Simulation summary

Formula, Space group, Method, Remark, Result
BaNb(PO4)2, "C2/m, No. 12", DFT (r2SCAN), -, barium 5p occupation number per atom 6.0; normalized first moment of the occupied Ba 5p projected density of states about the VBM -13.15 eV; niobium 4d occupation number per atom 2.8; normalized first moment of the occupied Nb 4d projected density of states about the VBM -5.16 eV; phosphorus 3p occupation number per atom 1.0; normalized first moment of the occupied P 3p projected density of states about the VBM -7.91 eV
K3NdTb2Te6, "C2/m, No. 12", r2SCAN+rVV10, 4f levels left out, "calculated smallest direct band-gap energy E_g,dir 2.11 eV; calculated band-gap energy (incl. SOC) 1.22 eV; calculated SOC-corrected minimum direct gap 1.99 eV"
Zr3Ge, I-4, DFT (r2SCAN), -, stiffness matrix element C11 193 GPa; stiffness matrix element C12 82.7 GPa; stiffness matrix element C13 67.1 GPa; stiffness matrix element C33 205 GPa; stiffness matrix element C44 54.1 GPa; stiffness matrix element C66 57.3 GPa
Ca4CoSn8, "Pmm2, No. 25", DFT (r2SCAN), -, imaginary part of the dielectric constant due to interband transitions at 0.5 eV 99; imaginary part of the dielectric constant due to interband transitions at 0.75 eV 74; imaginary part of the dielectric constant due to interband transitions at 1 eV 49; imaginary part of the dielectric constant due to interband transitions at 1.25 eV 42; imaginary part of the dielectric constant due to interband transitions at 1.5 eV 27; imaginary part of the dielectric constant due to interband transitions at 2 eV 14
Li6SnI8, "Fm-3m, No. 225", hybrid DFT (HSE06), -, calculated band gap E_g 3.08 eV
Li3MnZr2Se6, "C2/m, No. 12", DFT (r2SCAN), -, magnitude of the Zr quadrupole coupling constant 6.89 MHz; max. NQR freq. (Zr) 2.06 MHz
CuC5NH5Cl3, P-1, r2SCAN+rVV10, -, effective mass of electrons 32.00 mₑ
LaAuSnTe3, "P21/m, No. 11", r2SCAN+rVV10, -, lanthanum 5d occupation number per atom 2.0; lanthanum 4f occupation number per atom 0.2; normalized first moment of the occupied La 4f projected density of states about the VBM -1.71 eV; gold 5d occupation number per atom 9.7; normalized first moment of the occupied Au 5d projected density of states about the VBM -4.38 eV; tin 5s occupation number per atom 1.9